DFT results

LDA gives V3S2Se4 [P-3m1] (remark: doubtful: it includes the strain energy of another functional's geometry) a ΔH$_f$ of -0.79 eV per atom. GGA-PBEsol predicts that KLiTe [P4/nmm, No. 129] has a CBM effective mass of 0.24 mₑ. GGA-PBEsol predicts that NiIr3 [Pm-3m] has a volume of 13.3 Å³/atom. GGA-PBEsol gives dinickel boride [I4/mcm, No. 140] (at p = 1.5 GPa) (remark: without LO-TO splitting) a maximum zone-center phonon frequency (no LO-TO splitting) of 505 1/cm.